Simulation summary

crystal  space group  system  functional  remark  result
tetragonal MoSrO4  -  C on the O site (CO)  r²SCAN with HSE06 band edges  further charges may be stable  0–0 transition energy for hole capture starting from charge state +1 2.93 eV; reorganization energy for hole capture by the q = +1 defect 1.71 eV; E_em (radiative h⁺ capture, initial charge +1) 1.23 eV; free-to-bound emission linewidth at room temperature (hole capture in charge state +1) 0.83 eV
HfBaN2  P4/nmm  vanadium on the Hf site  r²SCAN with HSE06 band edges  -  0–0 transition energy for hole capture starting from charge state 0 1.38 eV; reorganization energy for hole capture by the q = 0 defect 0.47 eV; mean phonon energy E_ph for capture of a hole by the 0 charge state 71 meV; lower-bound Huang-Rhys factor for capture of a hole by the defect with charge 0 6.6; classical barrier for nonradiative hole capture in charge state 0 0.44 eV; E_em (radiative h⁺ capture, initial charge 0) 0.91 eV
B-Ta2O5  -  Pt at an interstitial site (Pt_i)  r²SCAN with HSE06 band edges  further charges may be stable  zero-phonon transition energy for electron capture by the q = +1 defect 2.38 eV; relaxation energy E_rel (electron capture, initial charge +1) 1.15 eV; average phonon energy ⟨ħω⟩ for electron trapping at a defect of charge +1 50 meV; lower bound on the HR factor for electron capture at charge +1 23.2; classical energy barrier to non-radiative electron capture by the defect in charge state +1 0.33 eV; PL band maximum ħω_max for radiative capture of a CBM electron in charge state +1 1.23 eV
Ga3AlO6  R-3  Mg on Al's site  r²SCAN with HSE06 band edges  -  zero-phonon transition energy for electron capture by the q = 0 defect 4.14 eV; relaxation energy E_rel (electron capture, initial charge 0) 1.29 eV; average phonon energy ⟨ħω⟩ for electron trapping at a defect of charge 0 58 meV; lower bound on the HR factor for electron capture at charge 0 22.4; classical energy barrier to non-radiative electron capture by the defect in charge state 0 1.58 eV; PL band maximum ħω_max for radiative capture of a CBM electron in charge state 0 2.85 eV